HSE06 gives the nickel interstitial in sapphire (Al₂O₃) (charge state +2, 2 unpaired electrons) a radial distance R of the 6 nearest O atoms from Ni of 1.97 Å, a k_stretch(Ni–O) for the 6 nearest O atoms of 8.2 eV/Å², a radial distance R of the 2 nearest Al atoms from Ni of 2.24 Å and a k_stretch(Ni–Al) for the 2 nearest Al atoms of 9.6 eV/Å². PBEsol predicts that the nickel interstitial in monoclinic HfO₂ (P2₁/c) (defect charge of +2) has a radial distance R of the 4 nearest O atoms from Ni of 1.85 Å, a k_stretch(Ni–O) for the 4 nearest O atoms of 11.7 eV/Å², a radial distance R of the 2 nearest Hf atoms from Ni of 2.50 Å and a k_stretch(Ni–Hf) for the 2 nearest Hf atoms of 6.6 eV/Å².